Simulation summary

ωB97M-V/SMD//B3LYP-D4 with no outer waters run on [Ge(OH)3]⁻ in aqueous solution, trigonal pyramid, spin singlet finished: lowest Wiberg bond order from Ge to hydroxide = 0.65, highest Wiberg bond order from Ge to hydroxide = 0.68